Computed values

Within HSE06-D3(BJ)//r²SCAN+rVV10 with a CCSD(T) cluster correction, the etch step (*O)2SiF2 + HCl(g) + NH3(g) → (*O)SiClF2 + *OH + NH3(g) (HCl breaking the Si-O back bond, with NH3 as the proton's relay) on α-quartz SiO2(0001) with 9.7 geminal silanols per nm² (1.44 nm² cell) (remark: r2SCAN+rVV10 missed its lab check on barriers; a higher saddle may lie on the way; the saddle covers only a later part of the step; the saddle covers only part of the step) is found to have a reverse barrier (from the adsorbed products) of 0.27 eV.
Within r²SCAN+rVV10, the reaction O-SiH3* + H2O → O-SiH2(OH)* + H2 (co-reactant's ligand exchange; following O-H* + SiH3(NiPr2) → O-SiH3* + HNiPr2; the grafted Si is bonded to two O of the surface) on hydroxylated monoclinic HfO2(-111) surface bearing 2.3 terminal OH and 2.3 bridging OH per nm² (in-plane supercell area of 1.31 nm²) (remark: this method missed its lab check on barriers; a higher saddle may lie on the way; a state may be no true minimum; the barrier may be largely the molecule's release from another site) is found to have a reverse barrier (from the adsorbed products) of 1.60 eV.
A Si dangling bond (backed by two Si and one Ge, a centre of the Pb family) near the interface of SiO2 on strained Si0.75Ge0.25(001), lattice-matched in-plane to Si (0.9 Å into the Si0.75Ge0.25 from interface 1, total charge 0, reaction: Si-H + H2S → Si-SH + H2) was studied in HISS (remark: one path at one site in one model; the products have a lower arrangement; not checked against measurements), where its reverse barrier equals 1.32 eV.
Within HSE06-D3(BJ)//r²SCAN+rVV10, the etch step (*Ge)2(*GeH)GeCl + Cl(g) → (*Ge)2GeCl2 + *GeH• (Cl• breaking the Ge-Ge dimer bond) on Ge(100)-(2×1) passivated with one H per dimer atom (two per dimer) (surface area of 1.28 nm² per cell) (remark: this method missed its lab check on barriers; a barrierless path may exist; a lower path may exist; its electronic state is in doubt; semilocal DFT tends to lower or remove radicals' barriers; the etchant has already bound at the start; the saddle covers only part of the step; the saddle may be that of another motion) is found to have a reverse barrier of 0.67 eV.
The etch step *TiCl + HCl(g) → *TiCl-Cl + H (on 1 O) (HCl splitting its H-Cl bond; once the site has reacted with 1 HCl) on TiO2 termination of the clean tetragonal SrTiO3(001) surface (surface area of 1.21 nm² per cell) was studied in HSE06-D3(BJ)//r²SCAN+rVV10 (remark: not checked against measurements; a higher saddle may lie on the way; other bonds change too; the product isn't quite the equation's; the saddle covers only a later part of the step; the saddle covers only part of the step; the saddle may be that of another motion), where its reverse barrier equals 1.28 eV.
Within rev-vdW-DF2//r²SCAN+rVV10, the etch step *GaF + HF(g) → *GaF-F + H (on 1 O), where F is shared with In (HF splitting its H-F bond; once the site has reacted with 1 HF) on clean a-InGaZnO4 surface (at a site with one Ga that starts bonded to O at 1.87, O at 1.89, O at 1.90, O at 1.94 and F at 2.20 Å, 1.16 nm² cell) (remark: not checked against measurements; a barrierless path may exist; a higher saddle may lie on the way; one patch of a glass that a learned potential made; the product is barely a minimum; the reference surface relaxed to a lower form; the saddle covers only a later part of the step; the saddle covers only part of the step) is found to have a reverse barrier of -0.01 eV.
The reaction N-H* + B2H6 → N-B2H5* + H2 (first ligand exchange) on β-Si3N4(0001) bearing 6.0 NH2 groups and 6.0 NH groups per nm² (A = 1.50 nm² per surface cell) was studied in r²SCAN+rVV10 (remark: this method missed its lab check on barriers; a higher saddle may lie on the way; other bonds change too; the saddle covers only a later part of the step; the saddle covers only part of the step), where its reverse barrier (from the adsorbed products) equals 1.62 eV.
The reaction NH3(g) → NH2* + H* (dissociative adsorption; NH2 goes to the Ga atom and H to the N atom) at two bonded surface atoms (bare Ga and bare N) on clean GaN(10-10), strained by −1.5% in its plane (1.28 nm² cell) was studied in HSE06-D3(BJ)//r²SCAN+rVV10 (remark: r2SCAN+rVV10 missed its lab check on barriers; a state may be no true minimum), where its reverse barrier equals 1.22 eV.
The etch step (*Ge)2SiCl2 + Cl(g) → (*Ge)SiCl3 + *Ge• (Cl• breaking the Si-Ge back bond, from the Si side; once the site has reacted with 1 Cl2) on Si0.5Ge0.5(100) (2×1) reconstruction with one Cl on each atom of the dimers (initial bond lengths at one Si site: Si–Cl 2.03 and 2.09 Å, Si–Ge 2.37 and 2.43 Å, cell area 1.22 nm²) was studied in rev-vdW-DF2//r²SCAN+rVV10 (remark: r2SCAN+rVV10 missed its lab check on barriers; a higher saddle may lie on the way; includes the strain of a crowded layer; one random arrangement of the alloy; semilocal DFT tends to lower or remove radicals' barriers; the path was followed in a higher electronic state; the saddle covers only a later part of the step; the saddle covers only part of the step; the saddle may be that of another motion), where its reverse barrier equals 2.07 eV.
The etch step (*NH)2(*O)Si(OH) + HF(g) + HF(g) → (*NH)2(*O)SiF + HF(g) + H2O(g) (HF replacing OH, with a second HF as the proton's relay) on amorphous Si2N2O terminated with 1.7 NH2, 3.4 OH and 3.4 NH groups per nm² (Si site with initial bond lengths Si-O 1.62, 1.66 Å and Si-N 1.70, 1.73 Å, breaking the 1.62 Å bond, 1.18 nm² cell) was studied in RPBE//r²SCAN+rVV10 (remark: r2SCAN+rVV10 missed its lab check on barriers; a higher saddle may lie on the way; its edge-sharing tetrahedra may be unusually reactive; one patch of a glass that a learned potential made; one site of one small amorphous model; the saddle covers only a later part of the step; the saddle covers only part of the step; the surface is metastable, as it has a lower form), where its reverse barrier (from the adsorbed products) equals 1.13 eV.
The etch step *Ti + *OH + HCl(g) → *Ti-Cl + H2O(g) (HCl turning OH into H2O; once the site has reacted with 1 HCl) on bare anatase TiO2(001) (1.28 nm² cell) was studied in RPBE//r²SCAN+rVV10 (remark: not checked against measurements; a higher saddle may lie on the way; a lower path may exist; a spin crossing wasn't calculated; other bonds change too; the path doesn't form the gaseous product; the saddle covers only a later part of the step; the saddle covers only part of the step; the surface is metastable, as it has a lower form), where its reverse barrier (from the adsorbed products) equals 1.80 eV.
The etch step *NH + HBr(g) → Br (on 3 Mo) + *NH-H (HBr splitting its H-Br bond; once the site has reacted with 1 HBr) on bare β-Mo2N(001) (1.44 nm² cell) was studied in RPBE//r²SCAN+rVV10 (remark: not checked against measurements; a barrierless path may exist; a higher saddle may lie on the way; a lower path may exist; its electronic state is in doubt; r2SCAN+rVV10's magnetism here may be an artefact; the saddle covers only a later part of the step; the saddle covers only part of the step; the surface is metastable, as it has a lower form), where its reverse barrier equals 0.88 eV.
Within hybrid DFT (HSE06), an In dangling bond (backed by two As and two O) near the interface of Al2O3 on In-terminated InAs(001) (1.0 Å into the InAs from interface 1, the upper cation-terminated (001) face of InAs against Al2O3, total charge 0, reaction: In-H → bare In + H in a nearby bond) (remark: one path at one site in one model; the atom ends bonded to another, not bare; the bonds that change differ from those named; an end point may not be fully relaxed; more than one step, with one saddle converged; HSE06 and r2SCAN have different tops; not checked against measurements) is found to have a reverse barrier of 0.89 eV.
A Si dangling bond (backed by three Si, a centre of the Pb family) near the interface of SiO2/Si(001) interface (0.9 Å into the Si from interface 1, total charge 0, reaction: Si• + H2 → Si-H + H) was studied in r²SCAN+rVV10 (remark: one path at one site in one model; the released atom ends up bonded, not free; the products have a lower arrangement; the same calculation in HSE06 missed its lab check), where its reverse barrier equals 0.34 eV and its reaction energy (final less initial state) equals 0.15 eV.
The reaction BH3(g) → BH2* + H* (dissociative adsorption) at the two atoms of one dimer (bare Si and bare Si) on otherwise Br-covered Si(001)-2×1 (2.36 nm² cell) was studied in RPBE//r²SCAN+rVV10 (remark: r2SCAN+rVV10 missed its lab check on barriers; a higher saddle may lie on the way; the saddle covers only a later part of the step; the saddle covers only part of the step), where its reverse barrier equals 0.06 eV.
Within HSE06-D3(BJ)//r²SCAN+rVV10, the reaction S-H* + SiMe3(NMe2) → S-SiMe3* + HNMe2 (first ligand exchange) on sphalerite-type ZnS(110) carrying one H2S per surface Zn atom, one in three dissociated to SH and H (A = 1.22 nm² per surface cell) (remark: r2SCAN+rVV10 missed its lab check on barriers; a barrierless path may exist; a higher saddle may lie on the way; a lower path may exist; the reference surface relaxed to a lower form; the saddle covers only a later part of the step; the saddle covers only part of the step) is found to have a reverse barrier (from the adsorbed products) of 1.10 eV.